Computed values

Crystal  Space group  Case  Functional  Remark  Result
Pt2TiZrSi2  No. 115  -  SevenNet-l3i5 (machine-learned potential)  -  V/N 18.3 A^3/atom
Zn7HgS6Se2  No. 156  -  GGA-PBEsol  -  E_form -0.69 eV/atom
Bi3In3Au  No. 107  -  HSE  doubtful: it includes the strain energy of another functional's geometry  E_form 0.07 eV/atom
Pd8PtBa3  No. 166  -  HSE  -  E_form -0.63 eV/atom
GaZr6Si  No. 187  with the lattice vectors of Ti6GaSi  GGA-PBEsol  -  electronic density of states near the Fermi level (within about 0.2 eV) 0.519 states/eV per atom
Au4TaMg3  No. 123  with the lattice vectors of Mg3HfAu4  GGA-PBEsol  -  B_0 94 GPa
NaGeBiTe3  P3m1  +2% uniaxial strain along [0001], other dimensions held  DD-r2SCANH  -  theoretical minimum vertical band gap 1.522 eV
VCr2CdO6  No. 146  R3 ordering, 100% unlike pairs  PBEsol+DMFT  -  long-time d-shell moment in the paramagnet (maximum over sites) 2.912 μB; maximum instantaneous local moment of a d shell 3.058 μB
K2PdTe2  Cmc21  -  revTPSS  -  electron band mass 0.50 m_e
NiPd2Ge4  No. 166  -  GGA-PBEsol  -  lowest ω_opt(Γ) (< 0 if imaginary) 59.91 cm-1
CdPt2Sc  No. 225  -  GGA-PBEsol  doubtful: the cell is unstable against strain in DFT  elastic constant C11 131.8 GPa; elastic constant C12 171.6 GPa; elastic constant C44 80.33 GPa
Ga2V6C  No. 139  (100) plane strained biaxially by -1.5%  r²SCAN  doubtful: the cells may differ in a second way, such as a distortion that only some of them made, so their differences needn't come from the stated change  electronic density of states near the Fermi level (within about 0.2 eV) 0.638 states/eV per atom; energy difference ΔE with respect to the unstrained lattice -1.860 meV atom⁻¹; mean in-plane stress σ_∥ (positive = tensile) -0.782 GPa